| Formula | Space group | Theory | Result |
|---|---|---|---|
| monoclinic Ta$_3$Y$_2$SmO$_{12}$ | #15 | r²SCAN | ε(0) 18.9 |
| trigonal BeCaO$_2$ | #152 | r²SCAN | K$_0$ 144 GPa |